First-principles data

## Sc4Bi2O (space group I4/mmm)
r2SCAN+rVV10 results
ρ: 6.99 g/cc
cohesive energy (E_coh): 4.93 eV per atom
DOS at E_F: 0.51 per eV per atom

## KYMgGe₂Se₆ (space group P312)
r2SCAN+rVV10 results
compression modulus: 24 GPa